| Compound | System | Functional | Remark | Result |
|---|---|---|---|---|
| H-terminated Si(001)-(2×1) except at the reaction site | reaction SiH2Cl2(g) → SiH2Cl* + Cl* (dissociative adsorption) at the two atoms of one dimer (bare Si and bare Si), A = 2.36 nm² per surface cell | transition-state theory on HSE06-D3(BJ)//r²SCAN+rVV10 with a ωB97M-V cluster correction | r2SCAN+rVV10 missed its lab check on barriers | lg(r/s⁻¹) per free surface site, gas → TS, 1 Torr, 400 °C 3.8; lg(r/s⁻¹) per free surface site, gas → TS, 1 Torr, 600 °C 3.3; lg(r/s⁻¹) per free surface site, gas → TS, 1 Torr, 800 °C 3.0; lg(r/s⁻¹) per free surface site, gas → TS, 1 Torr, 1000 °C 2.8; log10 of the surface reaction rate constant in s⁻¹, starting from the adsorbed state, at 400 °C 11.1; log10 of the surface reaction rate constant in s⁻¹, starting from the adsorbed state, at 600 °C 11.3 |
| OH-terminated a-SiO2, 4.1 OH/nm² | etch step (*O)3SiF + HF(g) → (*O)2SiF2 + *OH (HF breaking the Si-O back bond, with a neighbouring group of the surface as the proton's relay), initial first coordination shell of one Si: F at 1.59 Å and O at 1.60, 1.63, 1.63 Å, in-plane cell area 1.45 nm² | transition-state theory on ωB97M-V//r²SCAN+rVV10 with a CCSD(T) cluster correction | r2SCAN+rVV10 missed its lab check on barriers; one patch of a glass that a learned potential made; one site of one small amorphous model; the reference surface relaxed to a lower form; the surface is metastable, as it has a lower form | log10 of the pseudo-first-order rate constant in s⁻¹ per free site, from the gas at 1 Torr and 25 °C -19.3; log10 of the pseudo-first-order rate constant in s⁻¹ per free site, from the gas at 1 Torr and 250 °C -10.3; log10 of the pseudo-first-order rate constant in s⁻¹ per free site, from the gas at 1 Torr and 600 °C -5.5; log10 of the surface reaction rate constant in s⁻¹ at 25 °C, from the adsorbed state -18.3; log10 of the surface reaction rate constant in s⁻¹ at 250 °C, from the adsorbed state -5.2; log10 of the surface reaction rate constant in s⁻¹ at 600 °C, from the adsorbed state 1.7 |